Calculated properties

compound, space group, system, method, result
Na3InP2, Ibam, -1% biaxial strain in the (001) plane, r2SCAN, E(ε) − E(0) 0.643 meV per atom; average in-plane stress (tensile positive) -0.414 GPa
zirconium trisulfide, #11, "+2% uniaxial strain along [100], other dimensions held", LDA, E(ε) − E(0) 2.751 meV per atom; uniaxial stress (tension positive) 2.145 GPa
SbS2, #12, -0.5% biaxial strain in the (001) plane, PET-MAD-S 1.6+D3(BJ) (machine-learned potential), E(ε) − E(0) 0.338 meV per atom; average in-plane stress (tensile positive) -0.469 GPa
Zn4SSe2Te, Pmm2, +3.6% shear strain between [100] and [010], MS0, E(ε) − E(0) 2.899 meV per atom; τ 0.839 GPa